First-principles data

compound, system, functional, remark, result
AlMe2Cl adsorbed on amorphous Al2O3 with 7.2 OH per nm², "undissociated, 0.90 molecules/nm²", r2SCAN+rVV10, "one small patch, and a learned potential made the glass; the surface is metastable, as it has a lower form; a bond of the surface opens", shortest Al-O bond length between adsorbate and surface 1.84 angstrom; shortest donor-H-to-acceptor distance in O-H···Cl hydrogen bonds from the surface 2.15 angstrom; largest change in aluminum-chlorine bond length on adsorption 0.129 angstrom; largest change in aluminum-carbon bond length on adsorption 0.020 angstrom
"AlCl₃ adsorbate on OH/NH-terminated β-Si₃N₄(0001) (6.0 OH nm⁻², 6.0 NH nm⁻²)", "undissociated, 0.67 molecules/nm²", r2SCAN+rVV10, "the surface is metastable, as it has a lower form; a bond of the surface opens", shortest Al-O bond length between adsorbate and surface 1.75 angstrom; shortest donor-H-to-acceptor distance in O-H···Cl hydrogen bonds from the surface 2.28 angstrom; largest change in aluminum-chlorine bond length on adsorption 0.110 angstrom
AlMe2Cl adsorbed on α-cristobalite SiO2(101) with 4.9 OCH3 per nm², "undissociated, 0.61 molecules/nm²", r2SCAN+rVV10, "distant slab atoms move, so it may depend on the cell's size; at best metastable, as a reacted form is lower in r2SCAN+rVV10", shortest Al-O bond length between adsorbate and surface 1.97 angstrom; largest change in aluminum-chlorine bond length on adsorption 0.059 angstrom; largest change in aluminum-carbon bond length on adsorption 0.021 angstrom